Computed values

Compound, Case, Method, Remark, Result
4-atom Pd cluster on bare W-terminated WC(0001), unreacted with the surface, r2SCAN+rVV10, "this method missed its lab check; a larger cell may hold a lower, longer shape", energy of the heaped or upright form less the flat-lying form 2.09 eV
α-cristobalite SiO2(101) with a single-silanol density of 4.9 nm⁻², "band of the bend of CH bonded to two C and Hf (mixed with the C-C stretch of CH bonded to two C and Hf; the 3rd highest in wavenumber of 5 such; 2 modes per cell) at the reacting site after the step O-H* + Hf(MeCp)2Me(OMe) → O-Hf(MeCp)2(OMe)* + CH4, 1.6 nm² cell", DFT-PBEsol, "not checked against measurements; the product may have lower forms; rough, from few k-points", in-plane IR intensity per cell (x + y) 8.0 km/mol
amorphous InGaZnO4 quenched at 270 K/ps, "O atom (bonded to 2 In, 1 Ga and 1 Zn at 1.86 to 2.43 Å), defect-free, quenched sample 7", DFT-r2SCAN, such values missed their lab check; a learned potential made the glass, ¹⁷O C_Q -3.57 MHz; quadrupolar asymmetry parameter ηQ 0.87
otherwise H-covered Si(001)-2×1, "reaction BH2* + H* → BH* + H2(g) (elimination from an adsorbed fragment; the group's H leaves with the other site's H) at the two atoms of one dimer (Si-BH2 and Si-H), 2.36 nm² cell", transition-state theory on rev-vdW-DF2//r2SCAN+rVV10, not checked against measurements, log10 of the rate constant in s⁻¹ at 400 °C -5.1; log10 of the rate constant in s⁻¹ at 600 °C -0.9; log10 of the rate constant in s⁻¹ at 800 °C 1.8; log10 of the rate constant in s⁻¹ at 1000 °C 3.6